compound, system, functional, remark, phonon frequency at 50% thermal conductivity accumulation [THz], phonon mean free path Λ corresponding to a normalized cumulative thermal conductivity of 50% [nm]
4H-SiC, "Mo_Si, 4H polytype, quasi-cubic (k) Si site, charge state +1, 1 unpaired electron, no free-carrier scattering, 1×10²⁰ cm⁻³, 300 K, RTA", PBEsol (partly with r2SCAN force constants) + T-matrix and Boltzmann transport, "the same calculation in r2SCAN missed its lab check on dopants that give free carriers; the defect's scattering is probably a little low; leaves out scattering by the defect's spin or reorientation; rough, as its electronic state depends on the k-points; the force constants are rough; sensitive to a small gap between the defect's levels", 2.3, 1400